Simulation summary

- C4H4GaI3N2 (space group #2), at 2 GPa: rVV10 lowest optical phonon at the zone centre (negative if imaginary) 27.36 cm⁻¹
- intermetallic ZrScFe7 (space group #8): MACE-MPA-0 (machine-learned potential) lowest optical phonon at the zone centre (negative if imaginary) 107.5 cm⁻¹
- ordered Cd0.5Zn0.5Pd (space group #225): HSEsol lowest optical phonon at the zone centre (negative if imaginary) 127.4 cm⁻¹
- CoPt7 (space group Fm-3m): r²SCAN lowest optical phonon at the zone centre (negative if imaginary) 76.37 cm⁻¹